Computed values

triclinic CuSbO₃F (P-1) / r2SCAN / electron effective mass 0.38 m_0
monoclinic RbBiMnSe₃ (P2₁/m) / r²SCAN+rVV10 / electron effective mass 0.57 m_0